compound, space group, case, theory, remark, calculated band gap [eV]
Ba4TiRu3O12, R-3m, at 7.5 GPa, AM05, -, 0.0
YAuPb, P63/mmc, on the lattice of YCuPb, rev-vdW-DF2, -, 0.0
LuWF6, Fm-3m, -, GGA-PBEsol, -, 0.0
PdAuAgSn2, P3m1, -, HSE, -, 0.0
Sn6S2PoTe3, C2/m, +2.25% uniaxial strain along [010], GGA-PBEsol, -, 0.0
Ti2TaV3C4, P-3m1, at 4 GPa, HISS, doubtful: the cell isn't fully relaxed, 0.0
MgHg3Se3Te, Pmm2, -, HSE, -, 0.0
CrSiS3, R-3, -, mBJ, not the ground state, 1.5